First-principles data

Compound; Space group; System; Functional; Remark; Result; measured
BaCu6O4 (barium copper oxide); #91; temperature: 300; Boltzmann equation in PET-MAD, on a structure that the potential relaxed and DFT didn't; -; "mean lattice thermal conductivity at 300 K by the Boltzmann equation in a learned potential 0.77 W/(m K); lattice thermal conductivity in its best direction at 300 K by the Boltzmann equation in a learned potential 0.90 W/(m K); lattice thermal conductivity in its worst direction at 300 K by the Boltzmann equation in a learned potential 0.70 W/(m K); ratio of the best direction's lattice thermal conductivity to the worst's at 300 K by the Boltzmann equation in a learned potential 1.28; mean lattice thermal conductivity with one isotope of each element at 300 K by the Boltzmann equation in a learned potential 0.77 W/(m K); mean width of the phonons, as a share of their frequency, at 300 K by the Boltzmann equation in a learned potential 3.73 %"; -
Rb4Pt3S5; P63/mcm; -; r²SCAN; -; "density 5.55 g/cm³; cohesive energy 3.87 eV/atom"; -
Nb2Mo2C3 (niobium molybdenum carbide); #12; spin-orbit: if heavy; linear response in r²SCAN; -; electron-phonon coupling λ 0.69; -
Mg2Ni4SnSb; P4/mmm; -; PBEsol; -; formation energy -0.28 eV/atom; -
O4 S1 Si1; #62; gap: G0W0; G0W0 from r²SCAN; -; computed least direct gap by G0W0, before the exciton 8.77 eV; -
Ba9La2Ti12O36; Cm; (010) surface; r²SCAN; perhaps lowered by a distortion; surface energy 1.34 J/m2; -
MgAs4 (magnesium arsenide); #92; -; r²SCAN+rVV10; -; "density 4.65 g/cm³; energy above competing phases -43 meV/atom; cohesive energy 3.11 eV/atom"; density = 4.62 g/cm³
LiAsSe2; R-3m; (10-14) surface; r²SCAN+rVV10; -; surface energy 0.34 J/m2; -
LaGe5 (lanthanum germanide); #71; -; PBEsol; -; "shear modulus 42 GPa; Young's modulus 107 GPa"; -
Br1 Fe1 O1; #59; -; r²SCAN+U; -; "largest atomic moment 3.86 μB; magnetisation 0.00 T; lead of parallel spins over the best other order -103 meV per magnetic atom"; -
B7 C13 Ca3; #25; -; r²SCAN; -; "shear modulus 73 GPa; Young's modulus 187 GPa"; -
(10-10) ordered CdTe0.75S0.25 surface; #156; -; r²SCAN; -; surface energy 0.22 J/m2; -